First-principles data

r2SCAN meta-GGA run on Ti6ZnAs2 (space group No. 189) finished: density of states N(E) averaged over approximately E_F ± 0.2 eV = 0.668 states/eV per atom
DFT (PBEsol) run on Ga4AlP4As(100) (space group No. 119), 7.8 Å thick finished: electron affinity (EA) = 4.25 eV
optB86b-vdW run on FrPbSb (space group C2/m), (110) surface, 8.6 Å film (remark: doubtful: it includes the strain energy of another functional's geometry) finished: surface energy = 0.37 J/m^2
HSE06 hybrid DFT run on Ba2Sr3InGa5 (space group No. 187), neutral gallium vacancy (VGa) (4-fold site), 33-atom simulation cell, with respect to the elemental phases (remark: doubtful: it includes the strain energy of another functional's geometry) finished: E_f = 1.41 eV
DFT-LDA run on wurtzite-derived BeSiN2, nitrogen-site chlorine (ClN) (site 1 of 2), 3.12% Cl-doped finished: calculated largest spacing between adjacent energy levels near the Fermi level = 3.061 eV, calculated occupied-unoccupied gap = 1.638 eV
DFT (PBEsol) run on Ag2SnSeTe2 (space group Cmc21) (remark: without LO-TO splitting) finished: maximum zone-center phonon frequency (no LO-TO splitting) = 193 1/cm
HSE06 hybrid DFT run on Y4PdAg2Ga (space group No. 166), gallium-site indium (InGa), 1 out of 4 finished: substitution energy E_sub = 0.12 eV
DFT (PBEsol) run on MnPd14Au (space group No. 123), palladium-site cadmium (CdPd) (site 3 of 5), 1 out of 28 finished: lattice parameter a = 5.515 Å, unit cell dimension c = 7.771 Å, ⟨d⟩ from the doped site to its 12 NNs = 2.775 Å, relative change in mean atomic volume = 0.758 %
DD-PBE0 run on NaY2AgSe4 (space group No. 10), silver-site cobalt (CoAg), 1 out of 4 finished: calculated largest spacing between adjacent energy levels near the Fermi level = 2.289 eV, calculated occupied-unoccupied gap = 2.289 eV, total spin moment per cell = 2 μ_B, maximum site-projected spin moment = 1.927 μ_B
DFT (PBEsol) run on Mn2FePtNi2 (space group P4mm) finished: K_0 = 188 GPa
DFT-LDA run on Ti2Co2Al(100) (space group No. 127), 10.1 Å thick finished: WF = 3.92 eV
r2SCAN+D3(BJ) run on InGa4As4Sb(010) (space group No. 44), 8.3 Å thick finished: surface energy = 0.76 J/m^2